DFT results

- PtNiGeSi in Pmn2₁, #31, (100) face, film thickness 3.6 Å: DFT (r2SCAN) (remark: doubtful: it includes the strain energy of another functional's geometry) E_surf 1.23 J m-2
- MgZnO₂ in Pmmn, #59, (010) face, film thickness 6.4 Å: revPBE+D3(BJ) (remark: doubtful: it includes the strain energy of another functional's geometry) E_surf 1.54 J m-2